Y2TaReB8 (Pmc21)
functional: r2SCAN
formation energy per atom: -0.71 eV per atom

PtSrH4 (P4/mmm, tetragonal)
functional: r²SCAN+rVV10
formation energy per atom: -0.45 eV per atom

ordered Hf0.75Zr0.25O2 (P-42m, tetragonal)
functional: r2SCAN
formation energy per atom: -3.74 eV per atom

hexagonal Y2O2S (P-3m1)
functional: r2SCAN
formation energy per atom: -3.52 eV per atom

Hf3Se2S (P-62m, hexagonal)
functional: r²SCAN+rVV10
formation energy per atom: -1.50 eV per atom

RuYGeH (P4/nmm, tetragonal)
functional: r2SCAN
formation energy per atom: -0.73 eV per atom

Rh8Zn3Si5 (Pm)
functional: r2SCAN
formation energy per atom: -0.60 eV per atom

CaB6 (Pm-3m, cubic)
functional: r2SCAN
formation energy per atom: -0.48 eV per atom
experimental value: formation enthalpy -0.177 eV/atom (298 K)